Calculated properties

When Ge on Si's site next to Ge on Si's site in α-quartz SiO2 (P3221) (charge 0, atom: Ge with 4 O at 1.73 to 1.74 Å, part of the defect) is calculated with HSE06 ΔSCF on r2SCAN geometries (remark: such values missed their lab check), the core-level Ge 2p binding-energy shift (relative to Ge on Si's site at charge 0) is -0.07 eV.

We ran HSE06 on r2SCAN geometries on an O atom (bonded to 2 In and 1 Ga at 1.82 to 2.16 Å) in amorphous indium-gallium oxide (1:1 In:Ga) (quenched, defect-free, sample ID 2) (remark: such values missed their lab check; a learned potential made the glass) and found that its quadrupole coupling C_Q of ¹⁷O is 5.34 MHz.

When a C atom (bonded to 3 H and C; 2.4 Å above the adsorbate-free surface's top heavy atom) of intact adsorbed C2H6 on Ir(111)-(2×2) with 0.25 ML of O in fcc sites (0.98 nm⁻² coverage) is calculated with r2SCAN ΔSCF on r2SCAN+rVV10 geometries, the core-level C 1s binding energy (from the Fermi level, calibrated to one measured line) is 283.87 eV.

When a 6-atom Au nanocluster on the CH3-capped Si(111) surface, one CH3 per top Si atom (adsorbed without reacting with the surface) is calculated with DFT (PBEsol) (remark: the same calculation in r2SCAN+rVV10 missed its lab check), the energy of the heaped or upright form less the flat-lying form is -0.22 eV.

When an O atom (bonded to 3 In and 1 Zn at 2.03 to 2.27 Å) in amorphous indium-zinc oxide (1:1 In:Zn) (quenched, defect-free, sample ID 1) is calculated with r2SCAN meta-GGA (remark: such values missed their lab check; a learned potential made the glass), the quadrupole coupling C_Q of ¹⁷O is -2.11 MHz and the field-gradient asymmetry η is 0.42.

When a Ga atom (neighbours O at 1.87, 1.90, 1.92 and 2.02 Å; H at 1.67 Å; nearest metal Zn at 2.92 Å; 1.68 Å from the defect) at an O vacancy holding one H (charge +1; as H on metal; the missing O was bonded to 3 In and 1 Ga; nearest metals Ga at 1.7 Å, In at 2.3 Å, In at 2.6 Å, In at 2.7 Å and In at 3.3 Å) in a-In–Ga–Zn–O with cation ratio In:Ga:Zn = 3:1:1 is calculated with LAK on r2SCAN geometries (remark: such values missed their lab check; a learned potential made the glass), the quadrupole coupling C_Q of ⁷¹Ga is 6.8 MHz and the field-gradient asymmetry η is 0.50.

We ran B2GP-PLYP-D3(BJ)//ωB97X-D3(BJ) on electron-impact dissociative attachment of BH2(CO) gas forming BH(CO) and H⁻ (remark: not checked against measurements) and found that its thermochemical threshold energy at 0 K is 3.30 eV.

When the gas-phase reaction Mg(acac)2(OMe2) → Mg(acac)2 + Me2O (acac: acetylacetonato) is calculated with ωB97M(2)//PBE0-D3(BJ) (remark: not checked against measurements), the bond dissociation enthalpy at 298 K is 46.1 kJ/mol.

We ran ωB97M-V/C-PCM//B3LYP-D4 on the aqueous cleavage of the Si-N bond of Si(OSiH3)2(OH)-NHSiH3 (a cluster model of silicon oxynitride) by HF (3 further explicit waters, etchant at 1 mol/L, associative path) (remark: this method missed its lab check; ωB97M-V's Si-N barriers are far below those from measured etch rates) and found that its Gibbs energy barrier at 25 °C (largest rise from the reactants or any minimum reached first) is 61.0 kJ/mol and its log10 of the Eyring rate per bond in s⁻¹ (25 °C, 1 mol/L of etchant) is 2.1.

We ran HSE06//r2SCAN+rVV10 on the reaction OH(surface) + 1/2 Br2(g) → Br(surface) + 1/2 O2(g) + 1/2 H2(g) on hydroxylated wurtzite ZnO(0001) with 5.6 bridging OH per nm², after replacing 5.5 OH per nm² by Br (1.08 nm^2 surface supercell) (remark: not checked against measurements; the polar slab has an unscreened field) and found that its mean reaction energy (from zero up to this coverage) is 0.95 eV.

We ran RPBE//rev-vdW-DF2 on *H2O + *F → *HF + *OH on Ru(0001) (remark: not checked against measurements) and found that its reaction energy (each species adsorbed separately) is 0.29 eV.

We ran PBE0-D3(BJ)//ωB97X-D3(BJ) on the gas-phase dissociative ionization e⁻ + SiH2(nPr) → SiH2 + nPr⁺ (rearranged) + 2 e⁻ (remark: not checked against measurements) and found that its thermochemical threshold energy at 0 K is 9.95 eV.

When a Si atom (bonded to 2 O at 1.59 to 1.61 Å, 1 F at 1.61 Å and 1 Si at 2.38 Å; bonded to the added F; 0.6 Å into the Si from the interface) at a regular Si-Si bond with added 2 F (charge 0; 1.1 Å into the Si from the interface) in a stack of SiO2 on (001) silicon (model 2) is calculated with HSE06 ΔSCF (remark: atoms' shifts narrowly missed their lab check; one small model of the interface; the frozen core made Si's shifts 12% too large in test molecules), the core-level Si 2p binding-energy shift (relative to the same atom without the defect) is 0.98 eV.

When the Si(NH2)2F-NH2 + H3O⁺ acid hydrolysis reaction in water (Si–N cleavage, silicon nitride cluster model) (with 3 extra explicit water molecules and 1 M etchant, via an associative route) is calculated with DLPNO-CCSD(T)/CBS//B3LYP-D4 plus ωB97M-V/SMD solvation (remark: this method missed its lab check; the vibrations don't confirm a saddle), the Gibbs energy of the fourth transition state relative to the separated reactants (Si-O forms, 25 °C) is -40.3 kJ/mol.

When initially clean Cu(110) after adsorption of 8.4 I atoms per nm² (0.72 nm^2 surface supercell) is calculated with r2SCAN+rVV10 (remark: a rebuilt layer, which a real surface needn't reach), the mean Bader charge before the modification (surface Cu bonded to 1 I of the added atoms) is -0.01 e, the mean Bader charge after the modification (surface Cu bonded to 1 I of the added atoms) is 0.08 e, the mean length of the intact back bonds to Cu before the modification (surface Cu bonded to 1 I of the added atoms) is 2.499 Å and the mean length of the intact back bonds to Cu after the modification (surface Cu bonded to 1 I of the added atoms) is 2.515 Å.

When initially clean amorphous InGaZnO4 with 3.4 adsorbed H atoms per nm² (1.16 nm^2 surface supercell) is calculated with r2SCAN+rVV10 (remark: a rebuilt layer, which a real surface needn't reach; from a provisional projection; one patch of a glass that a learned potential made), the mean H-O ICOHP (added H bonded to 1 O) is -8.89 eV and the mean H-O bond order ICOBI (added H bonded to 1 O) is 0.72.

We ran HSE06+rVV10 on r2SCAN+rVV10 geometries on one Na atom on free-standing pristine monolayer h-BN, at 6% biaxial tension (remark: the same calculation in r2SCAN+rVV10 missed its lab check) and found that its binding energy (at its deepest site, against the free atom, positive if bound) is 0.14 eV and its energy relative to the free atom (at the transition state for passing through) is 6.70 eV.

When In/Ta co-doped tetragonal HfO2 (P42/nmc) with 12.5% In and 12.5% Ta on the cation sites (stress-free, Hf24In4Ta4O64 SQS supercell, one configuration) is calculated with DFT (PBEsol) (remark: not checked against measurements; the tetragonal cell is distorted, and is tetragonal only on average), the shortest edge of the pseudocubic cell is 5.058 Å, the middle edge of the pseudocubic cell is 5.060 Å and the longest edge of the pseudocubic cell is 5.232 Å.

We ran r2SCAN meta-GGA on Al-terminated CsCl-type NiAl(100) under a thin melt-quenched Al2O3 layer (overlayer of 50 atoms/nm², configurational average (n = 2), 131 Å² surface supercell) (remark: not checked against measurements; a learned potential made the layer) and found that its fraction of reflected electrons that keep their in-plane wavevector is 0.35 and its fraction of electrons reflected into another band is 0.11.

We ran r2SCAN meta-GGA on a substitutional Ta impurity at the Al site in AlN (aluminium nitride) (most stable configuration of each charge state) (remark: not checked against measurements) and found that its transition level above valence band (+1/0) is 3.49 eV, its pressure coefficient of the transition level's height above the valence band (+1/0) is 4 meV/GPa and its pressure coefficient of the transition level's depth below the conduction band (+1/0) is 38 meV/GPa.

We ran DFT (PBEsol) on the band of the symmetric C-H stretch of CH3 bonded to Si (3 modes per cell) at the reacting site after the step O-H* + SiMe3(NMe2) → O-SiMe3* + HNMe2 on hydroxylated monoclinic HfO2(001), with 7.6 bridging OH per nm² (1.1 nm² cell) (remark: not checked against measurements; the product may have lower forms; rough, from few k-points) and found that its infrared intensity (per cell, summed over both in-plane directions) is 10 km/mol.

When gaseous Bi(SiH3)2 (name: bis(silyl)bismuth) is calculated with ωB97X-D3(BJ), the zero-point energy is 1.354 eV.

We ran harmonic transition-state theory on RPBE//rev-vdW-DF2 on scission of surface-bound CH3CH into surface-bound CH3 and CH on the Al/Ir termination of IrAl(110) and found that its log10 of the forward rate constant in s⁻¹ (200 °C) is -0.5, its log10 of the forward rate constant in s⁻¹ (300 °C) is 1.9, its log10 of the forward rate constant in s⁻¹ (400 °C) is 3.6 and its log10 of the backward rate constant in s⁻¹ (300 °C, per site at unit coverages) is 2.8.

When the Σ3 (112)[1-10] symmetric tilt grain boundary in rock-salt TiN is calculated with LAK + Landauer transport (remark: the same calculation in r2SCAN missed its lab check on pure metals' clean boundaries), the specific resistance is 1.28 fΩ m², the mean electron reflection probability is 62.1 % and the Landauer conductance per area is 0.4870 ×10¹⁵ S/m².

When an isolated system of one neutral arsenic atom and one neutral palladium atom (ΔE = E_pair − ΣE_atom, lowest electronic state identified) is calculated with scalar-relativistic PBE0 (remark: not checked against measurements), the interaction energy (1.3 Å apart) is 38.71 eV, the interaction energy (1.4 Å apart) is 23.26 eV, the interaction energy (1.5 Å apart) is 13.53 eV, the interaction energy (1.6 Å apart) is 7.379 eV, the interaction energy (1.8 Å apart) is 1.071 eV and the interaction energy (2 Å apart) is -1.240 eV.

When an unsupported (110) nanosheet comprising 6 cationic layers of t-Hf0.5Zr0.5O2 (P42/nmc) (indexed on a 3.6 × 3.6 × 5.2 Å cell, Hf and Zr in alternate planes, in-plane lattice relaxed, with areas as cut, bare) is calculated with PBEsol on r2SCAN+rVV10 geometries (remark: not checked against measurements), the surface energy (mean of both faces) is 1.76 J/m², the energy relative to the bulk monoclinic (P21/c) phase is 586.8 meV per cation, the energy of the crystal that it was cut from relative to the bulk monoclinic (P21/c) phase is 106.6 meV per cation and the magnitude of the difference between its faces' vacuum levels is 0.01 eV.

When the reaction LaH* + 2 F* → La vacancy + LaHF2(g) at a top La atom (originally bonded to 9 F) on LaF3(0001) (1.33 nm² cell) is calculated with HSE06-D3(BJ)//r2SCAN+rVV10 (remark: not checked against measurements), the desorption energy of the etch product is 6.20 eV.

When Mo(cyclo-CCHCHCHCHCH)* → Mo* + cyclo-CCHCHCHCHCH* on Mo(111) is calculated with rev-vdW-DF2 (remark: this method puts whole depositions too far uphill), the reaction energy (each species adsorbed separately) is 0.67 eV.

We ran DFT (PBEsol) on polar orthorhombic (Pca21) Hf0.5Zr0.5O2 with Y on 3.12% of the cation sites, Gd on 3.12% of the cation sites and compensating vacancies on 1.56% of the O sites (stress-free, one quasi-random Hf15Zr15YGdO63 cell, single domain, axis 1 the long one and 3 along the polarization as counted from fluorite) (remark: not checked against measurements) and found that its elastic constant C44 is 81 GPa, its elastic constant C55 is 77 GPa and its elastic constant C66 is 112 GPa.

We ran RPBE//rev-vdW-DF2 on Si-terminated PtSi(011) bearing a CH adlayer (axes b < a < c) (cell cross-section 1.58 nm^2) (remark: not checked against measurements) and found that its mean formation energy per adsorbate (0.6 per nm², against CH4(g) and H2(g)) is 2.36 eV.

We ran RPBE + defect scattering theory on a substitutional Mo impurity at the Al site in NiAl (nickel monoaluminide) (Pm-3m) (remark: not checked against measurements) and found that its residual resistivity in the dilute limit is 17.7 μΩ cm per at.%.

We ran PBE0-D3(BJ)//ωB97X-D3(BJ) on gaseous iPr-fmd (name: the neutral radical of the N,N'-diisopropylformamidinato ligand) (remark: this method's mean absolute error is over its lab check's limit) and found that its adiabatic electron affinity is 1.87 eV.